DFT results

We ran SOGGA on monoclinic Ga4KRb3H4 in Pm and found that its energy of mixing from KGaH and RbGaH in the R-3m structure is 0.925 meV/atom.